Computed values

## ClF3 on clean Si(100)-p(2×2) with buckled dimers, coverage 0.85 per nm², reacted: split into Cl (on Si) and 3 × F (on Si), 3 Cl-F bonds opened
RPBE-D3//r2SCAN+rVV10 results
remark: the same calculation in r2SCAN+rVV10 missed its lab check
reactive adsorption energy from the gas (negative if exothermic): -13.72 eV

## WF6 on dried a-SiO2, free OH density 1.4 × 10¹⁴ cm⁻², with strained, exposed Si, coverage 0.69 per nm², reacted: split into WF5 (on O) and F (on Si), 1 W-F bond opened
HSE06-D3//r2SCAN+rVV10 results
remark: the same calculation in r2SCAN+rVV10 missed its lab check; one small patch, and a learned potential made the glass; the surface is metastable, as it has a lower form; other products may be lower
reactive adsorption energy from the gas (negative if exothermic): -3.74 eV